Formula	Space group	Theory	Result
NbNaO₂	P6₃/mmc	HSE	E_form -2.3 eV atom⁻¹
MnMgB₄	Cmmm	LDA	TDDFT absorption depth at 30.4 nm 46.2 nm; TDDFT absorption depth at 58.4 nm 10.1 nm; R(30.4 nm) from TDDFT 0.61 %; R(58.4 nm) from TDDFT 26.4 %
Ga₃InZn	I4mm	r²SCAN	E_form 0.0 eV atom⁻¹
Sn₃Hg₅	Cmcm	r²SCAN	calculated density 9.26 g/cm³; cohesive energy 1.44 eV atom⁻¹; N(EF) 0.217 per eV per atom